Simulation summary

hybrid DFT (HSE06) run on Rh6LaSi3Sb in P-6m2, Al dopant on a Si site (Al_Si), 1 out of 9 finished: mean density of states in a window of roughly ±0.4 eV centred on EF = 0.280 states/eV per atom
SCAN run on TiScSi in P4/nmm, vanadium dopant on a Ti site, 1 out of 8 finished: mean density of states in a window of roughly ±0.4 eV centred on EF = 0.805 states/eV per atom
SG4 run on Ga10PdSr2(101) surface in I4/mmm, slab thickness = 4.3 Å finished: electron work function = 3.75 eV
hybrid DFT (HSE06) run on Mg2Cd2STe3 in P1, Bi substituting for Te (next to 3 Cd and 1 Mg), 1 in 12 (remark: doubtful: it includes the strain energy of another functional's geometry) finished: energy of substitution = 2.37 eV
HISS run on CrWN2 in R3m, (11-20) surface, 8.5 Å film (remark: not the ground state) finished: net magnetization = 0.83 μB/atom
vdW-DF-cx run on GaCoFeHf in F-43m finished: mean density of states in a window of roughly ±0.4 eV centred on EF = 0.496 states/eV per atom
r2SCAN+D3(BJ)+SOC run on ZnCd2SSe2 in Pm, Te dopant on a Se site (Te_Se) (site 3 of 4), 1 out of 8 (remark: doubtful: it includes the strain energy of another functional's geometry) finished: energy of substitution = 0.68 eV
DFT (PBEsol) run on Pt4W(110) surface in I4/m, slab thickness = 8.8 Å finished: mean density of states in a window of roughly ±0.2 eV centred on EF = 0.886 states/eV per atom
r2SCAN+SOC run on Sc2BaS3 in P-3m1 finished: atomic volume = 21.5 A^3/atom
DFT (r2SCAN) run on ScFeC2 in P4/nmm, (100) surface, 9.9 Å film finished: net magnetization = 0.49 μB/atom
DFT (PBEsol) run on Hf2Ta3NbW2Si4 in Pm finished: atomic volume = 15.9 A^3/atom
SevenNet-0 (machine-learned potential) run on AgAlO2 in P63/mmc, P substituting for O, 1 in 16 finished: energy of substitution = 4.58 eV
DFT (PBEsol) run on LiNbO2 (lithium niobite) in P6_3/mmc, W dopant on a Li site (W_Li), 1 out of 8 finished: total magnetization of the cell = 1 μ_B, largest local magnetic moment (spin contribution) = 0.485 μ_B
DFT-LDA run on Sn3Ge3Si8 in R3m, neutral Sn vacancy (V_Sn) (site 1 of 3), 42 atoms per supercell, pure elements as reference (remark: doubtful: it includes the strain energy of another functional's geometry) finished: energy of formation = 2.51 eV
hybrid DFT (HSE06) run on YScN2 in P2/m, P substituting for N (site 2 of 4), 1 in 12 finished: computed largest Eg near the Fermi energy = 0.529 eV, computed highest occupied to lowest unoccupied eigenvalue gap = 0.529 eV
vdW-DF2 run on Pt3Zr2Se10 in P-3m1, neutral Pt vacancy (V_Pt) (site 2 of 2), 45 atoms per supercell finished: mean density of states in a window of roughly ±0.4 eV centred on EF = 0.229 states/eV per atom
DFT (r2SCAN) run on Al2Zn2Ca, slab cut parallel to the (100) plane, about 8 Å thick, with gallium in place of the outermost aluminum (remark: doubtful) finished: mean density of states in a window of roughly ±0.2 eV centred on EF = 0.406 states/eV per atom
hybrid DFT (HSE06) run on TlIO4 (thallium metaperiodate) in I4_1/a, (001)-oriented surface, slab thickness = 12.6 Å finished: surface energy = 0.11 J m-2
DFT (PBEsol) run on Ni2Pt(100) surface in C2/m, slab thickness = 7.7 Å finished: surface energy = 2.54 J m-2
PET-OMat-S (machine-learned potential) run on Co2Sb3 in R-3c, (11-20) surface, 9.6 Å film finished: surface energy = 0.91 J m-2
r2SCAN+SOC run on V3Mo2 in R-3m, neutral V-on-Mo antisite, 35-atom cell finished: mean density of states in a window of roughly ±0.4 eV centred on EF = 0.984 states/eV per atom
PBEsol+DMFT run on Ga3NiSr in I4mm, Si dopant on a Ga site (Si_Ga) (6-fold site), doped with 16.7% silicon finished: largest lasting magnetic moment of any d shell in the paramagnetic regime = 0.046 μ_B, largest instantaneous d-shell magnetic moment = 0.959 μ_B
DFT (r2SCAN) run on InPt2Sr2(010) surface in C2/c, slab thickness = 8.9 Å finished: surface energy = 1.00 J m-2
DFT (r2SCAN) run on ZnCu2SiS3Se(010) surface in Cm, slab thickness = 14.8 Å finished: electron affinity = 3.86 eV